Simulation summary

Compound	Space group	Case	Theory	Remark	Work function [eV]	measured
Au3Cu	Pm-3m	(111) surface, 9.2 Å film	SCAN	-	5.14	-
L10 AuAg	P4/mmm	(110) surface, 6.2 Å film	DFT-PBEsol	-	4.56	-
manganese monophosphide (100)	Pnma, #62	10.3 Å thick	DFT-PBEsol	-	4.90	-
PdNi (11-20)	R-3m, #166	6.6 Å thick	DFT-PBE	-	4.52	-
WMoSi4 (101)	P4/mmm, #123	11.9 Å thick	DFT-PBEsol	-	5.06	-
CsCl-type PdCu (110)	-	10.5 Å thick	DFT (r2SCAN)	-	5.03	-
Co3Fe (111)	Pm-3m, #221	4.0 Å thick	DFT-PBEsol	-	4.97	-
zirconium disilicide (001)	Cmcm, #63	3.7 Å thick	DFT-PBEsol	-	4.22	ZrSi2 (Cmcm): work function = 3.95 eV
hexagonal tungsten mononitride (11-20)	P-6m2, #187	8.5 Å thick	PW91	-	4.22	WN (phase not stated): work function = 5 eV (capacitor top electrode material)
Au2Cu (0001)	P-3m1, #164	6.6 Å thick	DFT-PBEsol	doubtful: the k-mesh, or the interpolation on it, may be too coarse	4.89	-
FeSbAs (100)	Pmn21, #31	4.5 Å thick	DFT-PBEsol	doubtful	4.47	-
BC31	-	2D sheet	DFT (r2SCAN)	-	5.07	-
NiCuAl3 (11-20)	P3m1, #156	8.1 Å thick	DFT-PBEsol	-	4.70	-
Cu3Au-type NaPb3 (111)	-	8.4 Å thick	revPBE+D3(BJ)	-	3.68	-
marcasite-type iron diselenide (100)	Pnnm, #58	11.7 Å thick	DFT (LDA)	doubtful	5.15	-
TiNbC2 (110)	P4/mmm, #123	4.4 Å thick	DFT-PBEsol	-	3.56	-